{"formula": "GeSi5N8", "sg": "I-4", "case": "neutral Ge-on-Si antisite (site 2 of 2), 28-atom cell, from the pure elements", "xc": "DFT (LDA)", "remark": "doubtful: it includes the strain energy of another functional's geometry", "defect formation energy [eV]": 2.1}
{"formula": "GeSi2", "sg": "P3m1", "case": "neutral missing germanium atom (v_Ge) (site 2 of 2), 24-atom cell, Ge-rich", "xc": "MACE-MPA-0 (machine-learned potential)", "defect formation energy [eV]": 2.1}
{"formula": "CsCl-type IrAl", "case": "neutral missing aluminum atom (v_Al), 32-atom cell, Al-rich", "xc": "AM05", "remark": "doubtful: it includes the strain energy of another functional's geometry", "defect formation energy [eV]": 2.2}
{"formula": "Zn2SeTe", "sg": "R3m", "case": "neutral native selenium interstitial (Se_i), under +0.5% of biaxial strain in the (0001) plane ({111} on the underlying cubic axes), 28-atom cell, from the pure elements", "xc": "DFT (LDA)", "remark": "doubtful: it includes the strain energy of another functional's geometry", "defect formation energy [eV]": 1.2}
{"formula": "cupric oxide", "sg": "P4_2/mmc", "case": "neutral missing copper atom (v_Cu), 32-atom cell, O-rich", "xc": "DFT (PBE)", "defect formation energy [eV]": 0.1}
{"formula": "NaTl-type lithium aluminide", "case": "neutral missing aluminum atom (v_Al), 32-atom cell, Al-rich", "xc": "DFT (PBEsol)", "defect formation energy [eV]": 0.8}
{"formula": "Ga6N5P", "sg": "P3m1", "case": "neutral missing gallium atom (v_Ga) (site 6 of 6), 36-atom cell, from the pure elements", "xc": "DFT (PBEsol)", "defect formation energy [eV]": 4.6}
{"formula": "W2Mo2Se7Te", "sg": "Pm", "case": "neutral missing molybdenum atom (v_Mo) (next to 5 Se and 1 Te), 24-atom cell, from the pure elements", "xc": "rev-vdW-DF2", "defect formation energy [eV]": 4.8}
{"formula": "Nb4Co4Sn3Pb", "sg": "P-43m", "case": "neutral missing niobium atom (v_Nb) (site 1 of 2), 24-atom cell, from the pure elements", "xc": "PBE+rVV10L", "remark": "doubtful: it includes the strain energy of another functional's geometry", "defect formation energy [eV]": 4.0}
{"formula": "Au3Ag", "sg": "C2/m", "case": "neutral missing silver atom (v_Ag), 36-atom cell, Au-rich", "xc": "SevenNet-0 (machine-learned potential)", "defect formation energy [eV]": 0.3}
{"formula": "ZrSiC2", "sg": "P3m1", "case": "neutral zirconium-on-silicon antisite (Zr_Si) (site 1 of 3), 36-atom cell, from the pure elements", "xc": "RPBE", "remark": "doubtful: it includes the strain energy of another functional's geometry", "defect formation energy [eV]": -0.7}
{"formula": "NbSiC2", "sg": "P6_3mc", "case": "neutral interstitial oxygen atom (O_i), 32-atom cell, from the pure elements", "xc": "DFT (PBE)", "defect formation energy [eV]": -1.4}
{"formula": "BaAl4", "sg": "I4/mmm", "case": "neutral missing barium atom (v_Ba), under +1.5% of biaxial strain in the (001) plane, 25-atom cell, Al-rich", "xc": "SCAN", "remark": "doubtful: it includes the strain energy of another functional's geometry", "defect formation energy [eV]": 1.9}
{"formula": "WO2", "sg": "P63/mmc", "case": "neutral Cu interstitial, 24-atom cell, O-rich", "xc": "SCAN", "remark": "doubtful: it includes the strain energy of another functional's geometry", "defect formation energy [eV]": 2.8}
{"formula": "La2Pt3AuSi4", "sg": "C2", "case": "neutral interstitial nitrogen atom (N_i), 30-atom cell, from the pure elements", "xc": "DFT (PBEsol)", "defect formation energy [eV]": 0.2}
{"formula": "B6P5N", "sg": "Cm", "case": "neutral missing boron atom (v_B) (site 2 of 4), 36-atom cell, from the pure elements", "xc": "LAK", "remark": "doubtful: it includes the strain energy of another functional's geometry", "defect formation energy [eV]": 3.8}
{"formula": "WMoSe4", "sg": "P-6m2", "case": "neutral native selenium interstitial (Se_i), 24-atom cell, from the pure elements", "xc": "rev-vdW-DF2", "defect formation energy [eV]": 3.8}
{"formula": "TiNi6Al", "sg": "P4/mmm", "case": "neutral Ti-on-Al antisite, 32-atom cell, from the pure elements", "xc": "DFT (PBE)", "defect formation energy [eV]": -0.1}
{"formula": "Ta2Br5Cl3", "sg": "Cm", "case": "neutral Br vacancy (site 2 of 3), 30-atom cell, from the pure elements", "xc": "MACE-MPA-0+D3(BJ) (machine-learned potential)", "defect formation energy [eV]": 2.4}
{"formula": "AlBNSb", "sg": "R3m", "case": "neutral Sb vacancy, 28-atom cell, from the pure elements", "xc": "DFT (PBE)", "remark": "doubtful: it includes the strain energy of another functional's geometry", "defect formation energy [eV]": 0.3}
{"formula": "Zr2TiN3", "sg": "P2/m", "case": "neutral C interstitial, 24-atom cell, from the pure elements", "xc": "DFT (r2SCAN)", "defect formation energy [eV]": 3.4}
{"formula": "SiGe", "sg": "Pm", "case": "neutral interstitial hydrogen atom (H_i), 32-atom cell, Ge-rich", "xc": "PW91", "remark": "doubtful: it includes the strain energy of another functional's geometry", "defect formation energy [eV]": 1.4}
{"formula": "Bi2O2Se", "sg": "I4/mmm", "case": "neutral Cu interstitial, 25-atom cell, from the pure elements", "xc": "SevenNet-0 (machine-learned potential)", "defect formation energy [eV]": 1.0}
{"formula": "alpha-aluminum", "case": "neutral interstitial hydrogen atom (H_i), 27-atom cell, from the pure elements", "xc": "DFT (PBE)", "remark": "doubtful", "defect formation energy [eV]": 0.8}